First-principles data

Formula	Space group	System	Functional	Remark	Result
HfPo	Fm-3m	(001) surface, film 8.9 angstroms in thickness	hybrid DFT (HSE06)	-	work function 3.41 eV
Co3Ag2Al	C2/m	(100) surface, film 16.2 angstroms in thickness	WC	doubtful: the cells may differ in a second way, such as a distortion that only some of them made, so their differences needn't come from the stated change	net magnetic moment 0.78 μB/atom